First-principles data

We ran G0W0@ωB97X-D3(BJ)//ωB97X-D3(BJ) on gaseous Rh(allyl)(CO)2 (name: (allyl)dicarbonylrhodium) (remark: not checked against measurements) and found that its IE of occupied level 1, numbered from the top with degenerate levels merged is 7.9 eV, its IE of occupied level 2, numbered from the top with degenerate levels merged is 8.9 eV, its IE of occupied level 3, numbered from the top with degenerate levels merged is 9.5 eV, its IE of occupied level 4, numbered from the top with degenerate levels merged is 9.6 eV, its IE of occupied level 5, numbered from the top with degenerate levels merged is 11.7 eV and its IE of occupied level 6, numbered from the top with degenerate levels merged is 13.7 eV.